Simulation summary

We ran r²SCAN+rVV10 on the reaction HfCl4 → HfCl3* + Cl* at a full inhibitor layer of trimethylamine (bound by NMe3 → C3H8N* + ½ H2; 3.2 per nm²), less one molecule per cell, on clean Ru(0001) surface (surface cell area 1.57 nm²) and found that its reacting Hf-Cl distance at the transition state is 3.01 Å, its reacting Hf-Ru distance at the transition state is 2.60 Å and its reacting Cl-Ru distance at the transition state is 2.59 Å.
When the reaction HfCl4 → HfCl3* + Cl* at a full inhibitor layer of butyl(dimethylamino)dimethylsilane (bound by SiMe2(nBu)(NMe2) → SiC8H20N* + ½ H2; 2.0 per nm²), less one molecule per cell, on clean W(110) surface (surface cell area 1.48 nm²) is calculated with r²SCAN+rVV10, the reacting Hf-Cl distance at the transition state is 3.20 Å and the reacting Cl-W distance at the transition state is 3.02 Å.